O5TeW (space group Cc) by r2SCAN => mean Bader charge on tungsten atoms 3.14 e, mean Bader charge on tellurium atoms 2.53 e, mean Bader charge on oxygen atoms -1.14 e
AlGa4Mg2 (space group I4/mmm) by r2SCAN => mean Bader charge on magnesium atoms 1.58 e, mean Bader charge on gallium atoms -0.79 e, mean Bader charge on aluminum atoms 0.01 e
Ba2PPt6Sb (space group C2/m) by r2SCAN => mean Bader charge on barium atoms 1.38 e, mean Bader charge on platinum atoms -0.56 e, mean Bader charge on antimony atoms 0.42 e, mean Bader charge on phosphorus atoms 0.16 e
As2NdPd2 (space group I4/mmm) by r2SCAN => mean Bader charge on neodymium atoms 1.64 e, mean Bader charge on palladium atoms -0.36 e, mean Bader charge on arsenic atoms -0.47 e
Ir3Rh7 (space group C2/m) by r2SCAN => mean Bader charge on rhodium atoms 0.06 e, mean Bader charge on iridium atoms -0.15 e
BaHfS2Se (space group P4/mmm) by r2SCAN+rVV10 => mean Bader charge on barium atoms 1.56 e, mean Bader charge on hafnium atoms 2.21 e, mean Bader charge on selenium atoms -1.23 e, mean Bader charge on sulfur atoms -1.27 e
C3N3Sb2Zr8 (space group P-3m1) by r2SCAN => mean Bader charge on zirconium atoms 1.79 e, mean Bader charge on carbon atoms -2.08 e, mean Bader charge on antimony atoms -1.08 e, mean Bader charge on nitrogen atoms -1.97 e
RuAl8 (space group I4/mmm) by r2SCAN => mean Bader charge on ruthenium atoms -3.77 e, mean Bader charge on aluminum atoms 0.47 e